Computed values

* wurtzite BP in P6_3mc: PBEsol on HSE06 bands with spin–orbit coupling hole mobility μh along [001] at 300 K 1641 cm²/Vs [expt.: BP (sphalerite, F-43m): hole mobility 70 cm²/(V s) (300 K, low-temperature form)]